First-principles data

cyclo[C(CH2CH3)CH2CH2CH2CH2CH2]_ads → cyclo[C(CH2CH3)CH2CH2CH2CH2CH]_ads + H_ads at the molybdenum (110) surface was studied in harmonic transition-state theory on RPBE//rev-vdW-DF2, where its log10 of the forward rate constant in s⁻¹ at 200 °C equals 11.3, its log10 of the forward rate constant in s⁻¹ at 300 °C equals 11.7, its log10 of the forward rate constant in s⁻¹ at 400 °C equals 12.0 and its log10(k_rev/s⁻¹) at 300 °C, per site at unit coverages equals 6.0.
CH3CC(O)CHC* → CH3C* + CCHCO* on Ru(0001) was studied in harmonic transition-state theory on optB88-vdW//rev-vdW-DF2 (remark: the same calculation in rev-vdW-DF2 missed its lab check on barriers), where its log10 of the forward rate constant in s⁻¹ at 200 °C equals 9.4, its log10 of the forward rate constant in s⁻¹ at 300 °C equals 10.0, its log10 of the forward rate constant in s⁻¹ at 400 °C equals 10.5 and its log10(k_rev/s⁻¹) at 300 °C, per site at unit coverages equals 2.3.